r²SCAN+rVV10 run on amorphous SiO2, reaction Si-O + H2 → Si-H + H-O of one molecule with one Si-O bond, at one 1.63 Å bond picked as typical, with the attacked Si bonded to 4 O, and the leaving O to 2 Si at an angle of 142° to the bond, with the molecule beside it, before it reacts (remark: a learned potential made the glass) finished: attacked-Si Bader charge = 3.28 e, Bader charge on the leaving O atom = -1.63 e, Bader charge on the attacking H atom of the molecule = -0.01 e, Bader effective charge of the H atom that undergoes transfer = 0.01 e
r²SCAN+rVV10 run on amorphous SiCN:H dielectric whose H atomic fraction is 39% (represented by Si36N22C28H54), reaction Si-C + H2 → Si-H + H-C of one molecule with one Si-C bond, at one 1.89 Å bond picked as typical, with the attacked Si bonded to 1 N and 3 C, and the leaving C to 4 Si at angles of 89°, 104° and 132° to the bond, at the transition state (remark: the glass is a bond-switching model) finished: attacked-Si Bader charge = 2.70 e, Bader charge on the leaving C atom = -2.48 e, Bader charge on the attacking H atom of the molecule = -0.42 e, Bader effective charge of the H atom that undergoes transfer = 0.11 e
r²SCAN+rVV10 run on hydrogenated amorphous silicon nitride (a-SiN:H, 20 at.% H, Si44N62H26 supercell), reaction Si-N + HF → Si-F + H-N of one molecule with one Si-N bond, at one 1.76 Å bond picked as typical, with the attacked Si bonded to 4 N, and the leaving N to 1 H and 2 Si at angles of 103° and 121° to the bond, before the molecule comes (remark: the glass is a bond-switching model) finished: attacked-Si Bader charge = 3.08 e, Bader charge on the leaving N atom = -1.95 e
r²SCAN+rVV10 run on porous OSG (SiCOH) network of composition Si27C18O45H54 with three Si atoms for every two methyl groups, reaction Si-O + HF → Si-F + H-O of one molecule with one Si-O bond, initial state with the molecule beside one typical 1.62 Å bond, which joins the target Si (neighbors: 3 O, 1 C) to the leaving O (neighbors: 2 Si, bond angle 139°) (remark: the glass is a bond-switching model) finished: attacked-Si Bader charge = 3.15 e, Bader charge on the leaving O atom = -1.64 e, AIM charge on the fluorine atom from the reactant molecule = -0.80 e, Bader effective charge of the H atom that undergoes transfer = 0.76 e
r²SCAN+rVV10 run on Si30C10O55H30 model of organosilicate glass (SiCOH) with a methyl-to-silicon ratio of 1:3, reaction Si-CH3 + H2 → Si-H + CH4 of one molecule with one Si-CH3 bond, after the molecule has cleaved one typical 1.84 Å bond between the attacked Si center with 3 O and 1 C ligands and a leaving C connected to 3 H and 1 Si at 111, 111 and 111 degrees to that bond (remark: the glass is a bond-switching model) finished: attacked-Si Bader charge = 3.13 e, Bader charge on the attacking H atom of the molecule = -0.67 e
r²SCAN+rVV10 run on hydrogenated amorphous silicon carbide (SiC:H) with 42% H (modelled as Si40C44H60), reaction Si-Si + HF → Si-F + H-Si of one molecule with one Si-Si bond, at one 2.49 Å bond picked for a low product, with the attacked Si bonded to 1 H, 2 C and 1 Si, and the leaving Si to 3 C and 1 Si at angles of 98°, 107° and 135° to the bond, with the molecule beside it, before it reacts (remark: the glass is a bond-switching model) finished: attacked-Si Bader charge = 2.13 e, Bader charge on the leaving Si atom = 1.84 e, AIM charge on the fluorine atom from the reactant molecule = -0.79 e, Bader effective charge of the H atom that undergoes transfer = 0.72 e
r²SCAN+rVV10 run on amorphous SiCN:H dielectric whose H atomic fraction is 21% (represented by Si46N32C26H28), reaction Si-H + HF → Si-F + H2 of one molecule with one Si-H bond, at one 1.49 Å bond picked as typical, with the attacked Si bonded to H at 1.49, N at 1.80, C at 1.88 and C at 1.96 Å, and the leaving H to 1 Si, before the molecule comes (remark: the glass is a bond-switching model) finished: attacked-Si Bader charge = 2.77 e, Bader charge on the leaving H atom = -0.67 e
r²SCAN+rVV10 run on SiCO glass without hydrogen (carbon content 9 at.%, represented by Si42C10O64), reaction Si-O + H2 → Si-H + H-O of one molecule with one Si-O bond, initial adsorbate-free structure, one representative bond, r = 1.61 Å, attacked atom Si (neighbors O ×4), leaving atom O (neighbors Si ×2, bond angle 129°) (remark: the glass is a bond-switching model) finished: attacked-Si Bader charge = 3.27 e, Bader charge on the leaving O atom = -1.63 e
r²SCAN+rVV10 run on fluorinated silica glass (SiOF) at 7 at.% F (simulated as Si36F8O68), reaction Si-F + NH3 → Si-NH2 + HF of one molecule with one Si-F bond, at one 1.58 Å bond picked as typical, with the attacked Si bonded to F at 1.58, O at 1.60, O at 1.61 and O at 1.61 Å, and the leaving F to 1 Si, with the molecule beside it, before it reacts (remark: the glass is a bond-switching model) finished: attacked-Si Bader charge = 3.28 e, Bader charge on the leaving F atom = -0.85 e, AIM charge on the nitrogen atom from the reactant molecule = -1.20 e, Bader effective charge of the H atom that undergoes transfer = 0.40 e
r²SCAN+rVV10 run on phosphosilicate glass with one P to eight Si (modelled as Si32P4O74), reaction Si-O + H2O → Si-OH + H-O of one molecule with one Si-O bond, at one 1.63 Å bond picked for a low transition state, with the attacked Si bonded to 4 O, and the leaving O to 2 Si at an angle of 126° to the bond, at the transition state (remark: the glass is a bond-switching model) finished: attacked-Si Bader charge = 3.26 e, Bader charge on the leaving O atom = -1.56 e, AIM charge on the oxygen atom from the reactant molecule = -1.43 e, Bader effective charge of the H atom that undergoes transfer = 0.67 e
r²SCAN+rVV10 run on amorphous SiO2 with one OH group to six Si (modelled as Si36O75H6), reaction Si-O + NH3 → Si-NH2 + H-O of one molecule with one Si-O bond, at one 1.61 Å bond picked as typical, with the attacked Si bonded to 4 O, and the leaving O to 2 Si at an angle of 134° to the bond, before the molecule comes (remark: the glass is a bond-switching model) finished: attacked-Si Bader charge = 3.27 e, Bader charge on the leaving O atom = -1.63 e
r²SCAN+rVV10 run on amorphous Si2N2O, reaction Si-N + H2O → Si-OH + H-N of one molecule with one Si-N bond, at one 1.88 Å bond picked for a low transition state, with the attacked Si bonded to 4 N, and the leaving N to 3 Si at angles of 89° and 156° to the bond, in the product (remark: a learned potential made the glass) finished: attacked-Si Bader charge = 3.11 e, Bader charge on the leaving N atom = -2.04 e, AIM charge on the oxygen atom from the reactant molecule = -1.45 e, Bader effective charge of the H atom that undergoes transfer = 0.49 e
r²SCAN+rVV10 run on amorphous organosilicate dielectric (SiCOH) with a CH2 bridge fraction of 0.25 (model composition Si32C16O48H32), reaction Si-O + NH3 → Si-NH2 + H-O of one molecule with one Si-O bond, initial state with the molecule next to one 1.62 Å bond chosen for a low-lying TS, where the attacked Si has 4 O neighbors and the leaving O has 2 Si, at 162° to that bond (remark: the glass is a bond-switching model) finished: attacked-Si Bader charge = 3.27 e, Bader charge on the leaving O atom = -1.64 e, AIM charge on the nitrogen atom from the reactant molecule = -1.30 e, Bader effective charge of the H atom that undergoes transfer = 0.43 e
r²SCAN+rVV10 run on a-SiO_x with x = 1.5 (simulation cell: Si44O66), reaction Si-O + H2O → Si-OH + H-O of one molecule with one Si-O bond, at one 1.65 Å bond picked for a low transition state, with the attacked Si bonded to 3 O and 1 Si, and the leaving O to 2 Si at an angle of 121° to the bond, with the molecule beside it, before it reacts (remark: the glass is a bond-switching model) finished: attacked-Si Bader charge = 2.35 e, Bader charge on the leaving O atom = -1.64 e, AIM charge on the oxygen atom from the reactant molecule = -1.24 e, Bader effective charge of the H atom that undergoes transfer = 0.63 e